Computed values

| Formula | Space group | System | Method | Theoretical energy band gap [eV] |
|---|---|---|---|---|
| GeTiTe3 | R-3 | 2D slab, 1 layer | rVV10+SOC | 0.00 |